1. the reaction RuOF4* → RuF4* + O* on Ru(0001) precovered with 4.9 C2H5 per nm², 1.02 nm² cell: harmonic transition-state theory on RPBE//rev-vdW-DF2 (remark: the layer has a lower arrangement that the search missed; the saddle has no imaginary mode on a rigid slab; the search may have missed a lower arrangement of the layer; may be too fast, as any rise to the separated fragments isn't counted) log₁₀ of the forward rate constant k_f (s⁻¹) at 200 °C 10.4, log₁₀ of the forward rate constant k_f (s⁻¹) at 300 °C 10.8, log₁₀ of the forward rate constant k_f (s⁻¹) at 400 °C 11.1
2. reaction CHC(CF3)O* + O* → CC(CF3)O* + OH* on the Ir(100) surface: harmonic transition-state theory on RPBE//rev-vdW-DF2 log10 of the forward rate constant in s⁻¹ at 200 °C, per site at unit coverages 5.9, log10 of the forward rate constant in s⁻¹ at 300 °C, per site at unit coverages 7.1, log10 of the forward rate constant in s⁻¹ at 400 °C, per site at unit coverages 8.0, log10 of the backward rate constant in site⁻¹ s⁻¹ at 300 °C and unit coverages 7.5